First-principles data

compound  symmetry  case  method  remark  ΔHf [eV atom⁻¹]
trigonal Sr6Pt2Pd intermetallic  P-31m, No. 162  -  r2SCAN meta-GGA  -  -0.61
orthorhombic YSc2Ti3Pt3 intermetallic  Amm2, No. 38  -  HSE06 hybrid DFT  doubtful: it includes the strain energy of another functional's geometry  -0.96
AcHO2  P21/m  -  MACE-MPA-0 (machine-learned potential)  -  -2.70
orthorhombic ytterbium magnesium germanide (YbMgGe)  Pnma, No. 62  -  SevenNet-l3i5 (machine-learned potential)  -  -0.60
orthorhombic silver lead iodide (AgPbI3)  Cmc2_1, No. 36  freestanding sheet, 1 layer  rev-vdW-DF2  -  -0.66
monoclinic Au6Cu5In intermetallic  P2/m, No. 10  -  r2SCAN+rVV10  -  -0.07
trigonal Hf6CN2  P-31m, No. 162  -  r2SCAN meta-GGA  -  -1.17
monoclinic Cu2Al2SSe3  C2, No. 5  -  DFT (PBEsol)  -  -0.66
CaMgAg5  I-4m2  -  BEEF-vdW  -  -0.21
tetragonal SrCaMg6 intermetallic  P4/mmm, No. 123  -  HSE06 hybrid DFT  doubtful: it includes the strain energy of another functional's geometry  -0.03
Cd4ZnSe5  I-4  -  PBEsol+D3(BJ)  doubtful: it includes the strain energy of another functional's geometry  -0.46
tetragonal Be2GeSiP4  I-4, No. 82  -  SCAN  -  -0.41